First-principles data

When the S_Si-Sb_Si associate in c-Si (charge 0, spin 1/2, about C3v symmetry, nucleus: Si with 1 S at 2.31 Å and 3 Si at 2.33 to 2.35 Å, with the most spin, mean of 3 alike) is calculated with r2SCAN on HSE06 geometries (remark: the cell is far too small for this state), the net spin on the atom (in its Voronoi cell) is 0.091 electrons.

We ran DD-PBE0 on HSE06 geometries on the La_Zr-Ti_Zr associate in monoclinic ZrO₂ (charge -2, spin 1/2, about C1 symmetry, nucleus: Ti with 7 O at 1.92 to 2.66 Å, part of the defect and with the most spin) and found that its net spin on the atom (in its Voronoi cell) is 0.889 electrons.